Computed values

Within r2SCAN+rVV10, LuScSb2 (P-3m1, No. 164) is found to have a ρ_calc of 7.10 g cm⁻³, an E_hull (compound itself excluded from the hull) of 27 meV per atom, a cohesive energy per atom of 4.73 eV per atom and a DOS at the Fermi level of 0.15 per eV per atom.
Ir2TiAl (I4/mmm, No. 139) was studied in DFT-r2SCAN, where its spin polarization of the current (negative for minority spin) equals 65 %, its smallest principal value of the plasma frequency tensor equals 1.69 eV, its intraband plasma frequency maximised over crystal directions equals 4.46 eV, its resistivity–MFP product equals 13.9 10⁻¹⁶ Ω m², its minimum ρλ over the transport axes equals 10.1 10⁻¹⁶ Ω m² and its resistivity–mean free path product along the least favorable axis equals 56.9 10⁻¹⁶ Ω m².
Within DFT-r2SCAN, Hf2Zr4Pb2SnC4 (R3m, No. 160) is found to have a mean atomic volume of 17.5 Å³/atom.
Within r2SCAN+rVV10, the (0001) surface of TlAsO3 (R-3) is found to have a semi-local DFT ionization potential (IP) of 4.94 eV and a χ (semilocal DFT) of 2.36 eV.
Cs2AuF (Pnma, No. 62) was studied in r2SCAN+rVV10, where its mean atomic volume equals 34.2 Å³/atom.
Mg4In4SiTe12 (I-4, No. 82) was studied in r2SCAN+rVV10, where its theoretical Eg equals 1.25 eV.
Within DFT-r2SCAN, Sc6GeS5 (C2/m, No. 12) is found to have a mean atomic volume of 18.3 Å³/atom.
Within r2SCAN+rVV10, SrPbCdF6 (P-3m1, No. 164) is found to have a theoretical Eg of 3.45 eV.
Within DFT-HSE06, Cs2Mg2RhSb3O12 (P-1, No. 2) is found to have a theoretical Eg of 3.01 eV.
Sr6ZrO8 (Fm-3m, No. 225) was studied in DFT-r2SCAN, where its mean atomic volume equals 17.4 Å³/atom.
The (114) surface of Nb2CoOsSn2 (I-42d) (no spin) was studied in DFT-PBEsol, where its surface energy γ equals 2.09 J/m2.
LuBi3O6 (C222) was studied in r2SCAN+U, where its ρ_calc equals 8.93 g cm⁻³ and its E_hull (compound itself excluded from the hull) equals 134 meV per atom.
ordered Ba0.5Ca0.5YF5 (I4/mmm, No. 139) was studied in r2SCAN+rVV10, where its bulk modulus K equals 98 GPa.
Within DFT-PBEsol, K3BeF5 (I4/mcm, No. 140) is found to have a formation energy from the elements of -3.00 eV per atom.
Within DFT-r2SCAN, BaCd2O3 (Immm) is found to have a theoretical Eg of 0.77 eV.
Within DFT-r2SCAN, BaLa4Au4 (Immm, No. 71) is found to have a bulk modulus K of 44 GPa.